Crystal; Symmetry; System; measured; Functional; Remark; Result
α-silicon nitride; P31c; -; a = 7.766 Å (α), density = 3.19 g/cm³ (α); PBEsol; -; "lattice parameter a 7.795 Å; lattice parameter c 5.650 Å; density 3.134 g cm⁻³; mean distance to the closest neighbouring atom 1.737 Å; shortest Si–X distance (X in the first shell) 1.731 Å; longest Si–neighbour distance in the first coordination sphere 1.758 Å"
ScAs₂S₄I; P4/mmm; -; -; r2SCAN; -; formation energy from the elements -0.56 eV/atom
CoRuSi2; P4/mmm; -; -; PET-OMat-S (machine-learned potential); without LO-TO splitting; highest-frequency Γ mode without LO–TO splitting 454 cm^-1
In₂LaSiGe; I4mm; -; -; SevenNet-0 (machine-learned potential); -; lowest optical-branch frequency at the BZ center (negative for an imaginary mode) 31.25 cm^-1
GeSiO₄; Cmmm; +1.5% isotropic strain within the (001) plane; -; GW (G0W0 from PBE); -; theoretical direct gap E_g,dir 4.734 eV
W₂SiC; P4/mmm; in the unit cell of Ta₂SiC; -; PBE; without LO-TO splitting; highest-frequency Γ mode without LO–TO splitting 429 cm^-1
GaIn₄P₅; Imm2; -; -; LDA; -; electron effective mass 0.05 m₀
rhombohedral bismuth; R3̄m; -; -; LDA; doubtful; electronic density of states near the Fermi level (within about 0.4 eV) 0.160 states/eV per atom